Calculated properties

Calculations on a (001) slab of WIrCo₂ in No. 63 (film 8.3 angstroms in thickness) with PBEsol+DMFT yield a largest lasting moment of a d shell in the paramagnet of 0.512 μB, a largest instantaneous moment of a d shell of 1.548 μB and a mass enhancement of the quasiparticles of 1.649.

Calculations on a (010) slab of CdZnSeTe in No. 9 (film 17.2 angstroms in thickness) with hybrid DFT (HSE06) yield a calculated band gap of 2.09 eV.

With hybrid DFT (HSE06), we obtain for a neutral Y vacancy defect (7-fold site) in Y₄RuIr₂ in No. 166 (28-atom simulation cell) a density of states within about 0.4 eV of the Fermi level of 0.471 states/eV per atom.

Calculations on WPt₅Zn₄ in No. 123 with OFR2 (remark: doubtful: it includes the strain energy of another functional's geometry) yield a formation energy of -0.49 eV per atom.

Calculations on the (001) surface of ScIrO4 in P21/c (10.6 Å film) with hybrid DFT (HSE06) (remark: doubtful: it includes the strain energy of another functional's geometry) yield a surface energy of 1.21 J/m².

With HSEsol+SOC, we obtain for the (10-10) surface of ScZrIn in P63/mmc (13.0 Å film) (remark: doubtful: the cells may differ in a second way, such as a distortion that only some of them made, so their differences needn't come from the stated change) a density of states within about 0.2 eV of the Fermi level of 1.013 states/eV per atom.

With vdW-DF, we obtain for MgLaCuZn in F-43m (remark: doubtful: it includes the strain energy of another functional's geometry) a formation energy of -0.26 eV per atom.

Calculations on a neutral Mo vacancy defect in Mo₂CoNi in No. 139 (32-atom cell, chemical potentials of the pure elements) with DFT (r2SCAN) yield a formation energy of 2.46 eV.

Measurements on SnSe2 (P-3m1) find a = 3.811 Å (CdI2 type (C6)). With r2SCAN+D3(BJ), we obtain for CdI2-type SnSe₂ a lattice constant a of 3.826 Å and a lattice constant c of 6.220 Å.

With BEEF-vdW, we obtain for the (10-10) surface of La3PdSn3Ge2 in P-62m (19.8 Å film) (remark: doubtful: the cells may differ in a second way, such as a distortion that only some of them made, so their differences needn't come from the stated change) a density of states within about 0.2 eV of the Fermi level of 0.467 states/eV per atom.

Calculations on Ca substituting for Rb in RbICl in No. 2 (substituted fraction x = 1/10) with DFT (LDA) (remark: doubtful: it includes the strain energy of another functional's geometry) yield a substitution energy of -1.32 eV.

With PBEsol+D3(BJ), we obtain for a (112̄0) slab of Cd₂Hg₂STe₃ in No. 160 (film 4.5 angstroms in thickness) an ionization energy of 5.32 eV.

Calculations on Nb substituting for Ta (site 2 of 2) in 6R-TaS₂ (dopant: Nb, 25%) with HSE06+D3(BJ) yield a density of states within about 0.4 eV of the Fermi level of 0.408 states/eV per atom.

Calculations on ScNi₃B₂ in No. 74 with SOGGA11 yield a density of states within about 0.4 eV of the Fermi level of 0.543 states/eV per atom.

With DFT-PBEsol, we obtain for a (001) slab of Co₂Pt in No. 141 (film 16.4 angstroms in thickness) a work function of 5.14 eV.

With PBEsol+DMFT, we obtain for a neutral H interstitial in Mn2FePdNi8 in Amm2 (24-atom cell) a largest lasting moment of a d shell in the paramagnet of 3.632 μB and a largest instantaneous moment of a d shell of 3.773 μB.